- VTa2MoC2 (Pm): PBEsol aggregate compressional wave velocity VP 6.188 km/s, aggregate shear-wave velocity VS 3.459 km/s, elastic Debye temperature θD 493.4 K
- Zn2Pd3Cd3 (Immm): HSE06 computed band-gap energy 0.00 eV
- Li4Cs2Br5Cl (I-42m), P = 1 GPa: HSE06 (remark: without LO-TO splitting) top zone-centre optical mode 390 cm⁻¹
- Cd3HgO4 (Pmmm), [010] axis strained uniaxially by +1.5%: BEEF-vdW computed band-gap energy 0.00 eV
- YPtNi (Imma): MACE-MPA-0 (machine-learned potential) formation energy from the elements -0.85 eV per atom
- Ir2BaAs2 (I4/mmm): PBEsol density of states within about 0.2 eV of the Fermi energy 0.549 states/eV per atom, Voigt–Reuss–Hill shear modulus 45.54 GPa, Young's modulus E in the Hill approximation 118.0 GPa, C11 199.7 GPa, C12 86.92 GPa, C13 59.12 GPa
- Ga2Y2Se (C2/m): PBEsol density of states within about 0.4 eV of the Fermi energy 0.246 states/eV per atom
- MoMgSe4 (C2/c), (010) in-plane biaxial strain of +3%, no out-of-plane cell relaxation: HSE03 computed band-gap energy 0.36 eV
- AuZr2Hf (P4/mmm): BEEF-vdW formation energy from the elements -0.29 eV per atom
- Y5B (R-3m): PET-OMat-S (machine-learned potential) incompressibility 33 GPa
- YCaNO (P4/mmm): B1WC computed direct band gap 1.675 eV
- InCo2Y2 (Immm), in the Y2Ir2In lattice: PET-OMat-S (machine-learned potential) softest optical mode frequency at q = 0 (negative if unstable) 99.33 cm⁻¹